DFT results

When a vacancy of O in cubic Y2O3 [Ia-3] (in its lowest form at each charge) is calculated with r2SCAN (remark: not checked against measurements), the relaxation volume in charge state +2 with the Fermi level at the valence band maximum is 3.3 Å³, the defect relaxation volume in charge state +2 at E_F = E_CBM is 12.0 Å³, the min. slope of formation energy vs. (001) biaxial tensile strain across orientational variants of the defect, q = +2, E_F = VBM is -36 meV/%, the maximum dE_f/dε over defect orientations for biaxial tensile strain in the (001) plane, q = +2, E_F at the VBM is -25 meV/%, the strain derivative of the defect formation energy for uniaxial stress along [110] (tensile strain positive), charge state +2, E_F at the VBM, minimum over defect orientations is -36 meV/% and the formation energy change per unit tensile strain under [110] uniaxial stress, highest value over orientations, q = +2, E_F at the valence band maximum is 12 meV/%.
We ran PBEsol on pseudomorphic W on bare c-TaN(100) (remark: the same calculation in r2SCAN+rVV10 missed its lab check on wetting; depends on the slab's thickness, as the crystal is unstable; a soft, vacancy-free slab, unlike the real crystal; the slab's layers can slide, which moves energies by 0.2 eV) and found that its layer 1 addition energy per atom, relative to the equilibrium bulk metal (negative: wets) is 1.81 eV, its change in surface free energy from the first ML at 0 K, with the metal chemical potential set to the bulk metal is 3.01 J/m² and its E_b per atom at 1 ML vs. free atoms (positive = bound) is 7.33 eV.
When the aqueous conversion of [Au(C2H5NO2)(OH)(H2O)2]²⁺ (square planar, singlet, ligand bound by 1 amine N, protonated at carboxyl O) to [Au(C2H5NO2)(OH)(H2O)]²⁺ (square planar, singlet, ligand bound by 1 amine N and 1 carboxyl O, protonated at carboxyl O) (balanced by liquid water; ligand, in any protonation state: glycinate) is calculated with LC-ωPBE-D3(BJ)/SMD//B3LYP-D4 with no outer waters (remark: not checked against measurements), the Gibbs energy change under standard-state conditions at 25 °C is -3.4 kJ/mol.
We ran r²SCAN+rVV10 on a vacuum-separated HfO2 (111) slab containing 2 cation planes and constructed from the non-centrosymmetric orthorhombic structure (space group Pca2_1) (polar axis along c, 1×2 cell, 1 O²⁻ moved from the negative to the positive face per 90 Å² cell, face polarity as cut) (remark: not checked against measurements; the film left that phase as it relaxed, and what it became depends on the search) and found that its out-of-plane distance between metal-ion layers 1 and 2, numbered from the positively poled face is 3.129 angstrom.
When bis(ethylcyclopentadienyl)ruthenium adsorbed on a full inhibitor layer of (dimethylamino)trimethylsilane (bound by SiMe3(NMe2) + H* → SiC3H9* + C2H7N; 2.5 per nm²), less one molecule per cell, on (101) surface of α-cristobalite SiO2 with 4.9 single Si-OH groups per nm² (1.63 nm² supercell) is calculated with transition-state theory on HSE06-D3(BJ)//r²SCAN+rVV10 (remark: not checked against measurements; with estimated vibrations), the Arrhenius desorption activation energy of the intact molecule at 250 °C is 0.77 eV, the lg(k_des/s⁻¹), molecular desorption, T = 150 °C is 9.0, the lg(k_des/s⁻¹), molecular desorption, T = 250 °C is 10.8 and the lg(k_des/s⁻¹), molecular desorption, T = 350 °C is 12.0.
We ran RPBE//rev-vdW-DF2 on the decomposition of adsorbed SiF4 to adsorbed SiF3 and adsorbed F on the silicon-terminated (10-11) face of hexagonal MoSi2 (remark: not checked against measurements) and found that its reaction energy relative to isolated adsorbed species, without coadsorbate interactions is 0.10 eV.
We ran PBE0-D3(BJ)//ωB97X-D3(BJ) on the gas-phase dissociative electron attachment e⁻ + SiOBr → SiO + Br⁻ (remark: not checked against measurements) and found that its thermochemical threshold E_th(0 K) is -1.80 eV.
We ran transition-state theory on PBEsol on an isolated Cu adatom on Rh(110) (remark: the same calculation in r2SCAN+rVV10 missed its lab check on barriers) and found that its rate constant k_hop(25 °C) per path, easiest direction is 2200 s⁻¹, its rate constant k_hop(100 °C) per path, easiest direction is 150000 s⁻¹, its rate constant k_hop(250 °C) per path, easiest direction is 1.8e+07 s⁻¹ and its rate constant k_hop(400 °C) per path, easiest direction is 2.5e+08 s⁻¹.
We ran HSE06 on r²SCAN geometries on the metal with the most spin at an O vacancy (charge +1) in amorphous In-Ga-Zn oxide (In:Ga:Zn = 1:1:2) (remark: not checked against measurements; a learned potential made the glass; the isotropic part lacks core polarization; such forms are almost never the stable ones; most sites may ionize in a larger cell) and found that its isotropic ⁶⁷Zn hyperfine coupling (mean over 4 sites where that is Zn) is 284 MHz, its isotropic ⁶⁷Zn hyperfine coupling (lowest of 4 sites where that is Zn) is 218 MHz, its isotropic ⁶⁷Zn hyperfine coupling (highest of 4 sites where that is Zn) is 371 MHz and its scatter (1σ) of the isotropic ⁶⁷Zn hyperfine coupling (over 4 sites where that is Zn) is 65 MHz.
When a Ga atom (bonded to 3 N at 1.88 Å; 2.0 Å from the defect's centre; 3.5 Å into the GaN from the interface at the N face (000-1) of GaN) at interstitial H (charge +1; 5.4 Å into the GaN from the interface at the N face (000-1) of GaN) in a stack of epitaxial Al0.25Ga0.75N constrained to the in-plane lattice of its GaN(0001) substrate is calculated with PBEsol ΔSCF on HSE06 geometries (remark: atoms' shifts narrowly missed their lab check; one small model of the interface; the alloy is an ordered stand-in), the Ga 2p core-level shift (CLS) from the mean binding energy inside the GaN in the absence of the defect is 1.03 eV, the initial-state term of the Ga 2p XPS chemical shift, measured from the mean peak position within the GaN layer of the defect-free model is 1.16 eV and the contribution of final-state effects to the gallium 2p XPS peak shift from the mean position inside the GaN without the defect is -0.13 eV.
We ran HSE06 ΔSCF on r²SCAN geometries on an O atom (neighbours In at 2.13 Å (which has 6 O), In at 2.17 Å (5 O), In at 2.18 Å (5 O), In at 2.23 Å (6 O)) in amorphous mixed oxide of indium, gallium and zinc in the atomic proportions 5:1:6 (sample 1, generated by quenching, no defect introduced) (remark: not checked against measurements; a learned potential made the glass) and found that its O 1s binding energy relative to the average for oxygen in the defect-free film is 0.11 eV.
When gaseous GeHEt (name: ethylhydridogermanium) is calculated with ωB97M-V//ωB97X-D3(BJ), the Ge 4p character of the excess-electron orbital in the relaxed anion is 96 % and the √⟨r²⟩ of the excess-electron orbital at the anion's equilibrium structure is 2.1 angstrom.
We ran HSE06 on r²SCAN geometries on an O atom (bonded to 2 In and 1 Ga; 2.95 Å from the defect) at an O vacancy (charge 0; the missing O was bonded to 1 In and 3 Zn; nearest metals In at 1.6 Å, Zn at 1.8 Å, Zn at 2.2 Å, Zn at 2.6 Å and In at 3.2 Å) in amorphous form of InGaZnO4 (remark: such values missed their lab check; a learned potential made the glass) and found that its C_Q(¹⁷O) is -3.41 MHz.
When layered hexagonal AlN alloyed with Gd (33.3% of the cation sublattice), flat layers imposed (unstressed, disorder represented by a single Al32Gd16N48 quasirandom cell) is calculated with HSE06 on r²SCAN+rVV10 geometries (remark: this method missed its lab check; 4f levels left out), the calculated bandgap energy (counting any defect levels) is 2.29 eV.
When the process H2O + Si(OH)(SiH3)2(SnH3) → Si(OH)2(SiH3)(SnH3) + SiH4 in the aqueous phase (undissociated species, c = 1 mol/L, pure H2O as implicit solvent only) is calculated with r²SCAN-D4/SMD//B3LYP-D4 (remark: checked against only a few measurements), the Gibbs free energy change for the reaction at 25 °C is -89.5 kJ/mol.
When a full inhibitor layer of pyrrole (bound by pyrrole → C4H4N* + H*, opening a bond of the surface) on NH2/NH-terminated amorphous Si3N4 (4.3 NH2/nm², 4.3 NH/nm²) (lateral cell area 1.16 nm², 1.7 molecules per square nanometre) is calculated with optB88-vdW//r²SCAN+rVV10 (remark: r2SCAN+rVV10 missed its lab check on layers' densities and losses; one more molecule would fit; one patch of a glass that a learned potential made; sensitive to the site; the slab has a lower form; this layer may not form), the average energy change of the reaction per molecule is -1.60 eV and the re-adsorption reaction energy of the least strongly bound molecule is -1.15 eV.
When the gas-phase reaction Zn(iPr)2 + NH3 → Zn(iPr)(NH2) + C3H8 is calculated with transition-state theory on ωB97M(2)//PBE0-D3(BJ) (remark: not checked against measurements; the barrier from the reactants' complex may be much higher), the log10 of the reaction frequency per molecule (s⁻¹) in 100 Pa of co-reactant at 200 °C is -10.3, the log10 of the reaction frequency per molecule (s⁻¹) in 100 Pa of co-reactant at 300 °C is -8.0 and the log10 of the reaction frequency per molecule (s⁻¹) in 100 Pa of co-reactant at 400 °C is -6.5.
We ran ωB97M-V//ωB97X-D3(BJ) on the gas-phase dissociation B(allyl)Cl2⁻ → BCl2⁻ + allyl (remark: not checked against measurements) and found that its ΔE_diss(0 K) is 2.82 eV.
We ran RPBE on H2O adsorbed on bare Ni(100) (coverage 1.04 per nm², intact) and found that its shortest interfacial O-Ni bond, adsorbate O to substrate Ni is 2.22 angstrom.
We ran RPBE on 3-atom Pt cluster on the Pt(111) surface (most favorable adsorption geometry found, cluster unreacted with the surface) (remark: the same calculation in r2SCAN+rVV10 missed its lab check) and found that its per-atom dissociation energy of the supported cluster into isolated adatoms is 0.28 eV, its ΔE for detaching one adatom to infinite separation on the surface is 0.60 eV, its per-atom energy with the bulk metal as zero is 0.68 eV and its average binding energy per atom of the supported cluster, free-atom reference (positive = bound) is 4.15 eV.
We ran scalar-relativistic LDA on an isolated neutral Mg–Zn atom pair (energies in the center-of-mass system, collision at zero impact parameter, lowest state found) (remark: not checked against measurements) and found that its distance of closest approach at 1 eV is 2.134 angstrom, its distance of closest approach at 3 eV is 1.849 angstrom, its distance of closest approach at 10 eV is 1.479 angstrom, its distance of closest approach at 30 eV is 1.156 angstrom, its distance of closest approach at 100 eV is 0.882 angstrom and its distance of closest approach at 300 eV is 0.664 angstrom.
When YNiGe3 [Cmmm, No. 65] (structure optimized with r2SCAN, axes chosen so that b > c > a) is calculated with LAK, the resistivity–mean free path product for transport along a, constant-λ approximation is 15.8 ×10⁻¹⁶ Ω m², the b-axis ρ₀λ figure of merit in the constant-mean-free-path approximation is 57.9 ×10⁻¹⁶ Ω m², the ρ₀λ product along c (constant mean free path approximation) is 17.2 ×10⁻¹⁶ Ω m² and the ρλ (constant λ, from direction-averaged σ) is 21.6 ×10⁻¹⁶ Ω m².
When Li2AuSn [F-43m, No. 216] (r²SCAN geometry) is calculated with r2SCAN, the ρ₀λ product (constant mean free path approximation) is 12.0 ×10⁻¹⁶ Ω m².
When MeOH adsorbed on diamond(100)-(2×1), with one H on each dimer atom (molecularly adsorbed at 0.99 per nm²) is calculated with RPBE-D3//r²SCAN+rVV10 (remark: not checked against measurements), the ΔE_ads (negative means binding) is -0.21 eV.